Simulation summary

Q: What does r²SCAN give for B$_2$CoRu$_2$ (No. 127)?
A: The magnetic moment is 0.00 μB per atom.

Q: What does r2SCAN+U give for a (001) slab of calcium-ferrite-type FeNaO$_4$Sn?
A: The ionization energy is 5.96 eV.